According to r2SCAN+rVV10, the (001) surface plane of Y6In3O2 (space group I4/mmm, tetragonal) has an E_vac − E_F of 3.23 eV. At the DFT-HSE06 level, Hg2GeS4 (space group I-42m, tetragonal) shows a mean atomic volume of 25.7 Å³ per atom.